SnZrSe₄, atomically thin sheet | PBE | lowest zone-center optical phonon frequency (negative if imaginary) 15.93 cm⁻¹
Hf₂S₃Se (space group P3m1, no. 156) | MACE-MPA-0+D3(BJ) (machine-learned potential) | lowest zone-center optical phonon frequency (negative if imaginary) 21.97 cm⁻¹